Computed values

Within r²SCAN, NiPd (space group Pmma, No. 51) is found to have a magnetic moment of 0.59 μB per atom.
Within r2SCAN+U, Cu3O12Pd4Y (space group Im-3, No. 204) is found to have a magnetic moment of 0.16 μB per atom.
F6Mg2Mn (space group P4_2/mnm, No. 136) was studied in r2SCAN+U, where its magnetic moment equals 0.56 μB per atom.
Within r²SCAN, CrP2W (space group Pmc2_1, No. 26) is found to have a magnetic moment of 0.00 μB per atom.
Within r²SCAN, Ba2O5Os (space group Pnma, No. 62) is found to have a magnetic moment of 0.00 μB per atom.
Within r²SCAN, Pd4ScZr3 (space group I4/mmm, No. 139) is found to have a magnetic moment of 0.00 μB per atom.
NiPtRhV (space group I-4m2, No. 119) was studied in r²SCAN, where its magnetic moment equals 0.00 μB per atom.
F12Fr3Pb4 (space group Im-3m, No. 229) was studied in r²SCAN, where its magnetic moment equals 0.00 μB per atom.
Sr6MgRu2O12 (space group C2/m) was studied in r²SCAN, where its magnetic moment equals 0.00 μB per atom.
La5O12Pd2 (space group C2/m, No. 12) was studied in r²SCAN, where its magnetic moment equals 0.05 μB per atom.
Within r²SCAN, CoFeSb2Ti2 (space group R3m, No. 160) is found to have a magnetic moment of 0.17 μB per atom.
Within r²SCAN, PYb (space group Fm-3m, No. 225) is found to have a magnetic moment of 0.00 μB per atom.
FeLi4O18P6 (space group P1, No. 1) was studied in r2SCAN+U, where its magnetic moment equals 0.14 μB per atom.
Within r²SCAN, Ba2LuO4 (space group I4/mmm, No. 139) is found to have a magnetic moment of 0.14 μB per atom.
BaO6PtRu (space group P312, No. 149) was studied in r²SCAN, where its magnetic moment equals 0.22 μB per atom.
Cs4F12Mn2Pd (space group I4_1/amd, No. 141) was studied in r2SCAN+U, where its magnetic moment equals 0.00 μB per atom.
AlMn3 (space group Pmmm, No. 47) was studied in r²SCAN, where its magnetic moment equals 0.00 μB per atom.
Within r2SCAN+U, MnO6OsTl2 (space group Fm-3m, No. 225) is found to have a magnetic moment of 0.00 μB per atom.
Within r2SCAN+rVV10, C12H8MnN4S2 (space group C2/c, No. 15) is found to have a magnetic moment of 0.00 μB per atom.
Within r2SCAN+U, FeMg4O5 (space group P-1, No. 2) is found to have a magnetic moment of 0.00 μB per atom.
Within r2SCAN+rVV10, AsCl6CuK (space group C2, No. 5) is found to have a magnetic moment of 0.00 μB per atom.
Gd2V2O7 (space group C2) was studied in r2SCAN+U, where its magnetic moment equals 0.18 μB per atom.
Within r²SCAN, Al3LaMn2 (space group P6/mmm, No. 191) is found to have a magnetic moment of 1.20 μB per atom.
Ca3Ni8Sn (space group R3m, No. 160) was studied in r²SCAN, where its magnetic moment equals 0.10 μB per atom.
Within r2SCAN+rVV10, Ba2NSnZn (space group P2_1/m, No. 11) is found to have a magnetic moment of 0.07 μB per atom.
Within r2SCAN+U+rVV10, Br6MnPdTl2 (space group C2/m, No. 12) is found to have a magnetic moment of 0.00 μB per atom.
Within r²SCAN, BaGaMgZn (space group R3m, No. 160) is found to have a magnetic moment of 0.13 μB per atom.
Within r²SCAN, AgCaLaMg (space group P4mm, No. 99) is found to have a magnetic moment of 0.07 μB per atom.
S8Ta4W (space group P6_3/mmc, No. 194) was studied in r²SCAN, where its magnetic moment equals 0.00 μB per atom.
Co3CuS8Sn2 (space group Imm2, No. 44) was studied in r²SCAN, where its magnetic moment equals 0.14 μB per atom.
Within r²SCAN, Al3AuTi2 (space group R-3m, No. 166) is found to have a magnetic moment of 0.26 μB per atom.
Cl6MnRb2Tl (space group P-1, No. 2) was studied in r2SCAN+U+rVV10, where its magnetic moment equals 0.00 μB per atom.